Simulation summary

Si(001)-(2×1):H surface (termination intact outside the sites involved), band of the antisymmetric Ge-H stretch of GeH3 bonded to Ge (2 modes per cell) at the reacting site after the step GeH4(g) → GeH3* + H* (at the two atoms of one dimer (bare Si and bare Ge)), 2.4 nm² per periodic cell / r2SCAN+rVV10 (remark: not checked against measurements; this method's intensities are noisy on Si and Ge, and weak ones by twofold or more; the product may have lower forms) / per-cell infrared absorption intensity for light polarized normal to the surface 16 km/mol
amorphous SiO2 with a surface OH density of 4.1 nm⁻², band of the Si-H stretch of SiH bonded to two Cl and O (one mode per cell) at the reacting site before the step O-SiHCl2* + H2O → O-SiHCl(OH)* + HCl (earlier: SiHCl3 binds at O-H and loses Cl as HCl), 1.5 nm² per periodic cell / PBEsol (remark: not checked against measurements; one small patch, and a learned potential made the glass) / per-cell infrared absorption intensity for light polarized normal to the surface 7.0 km/mol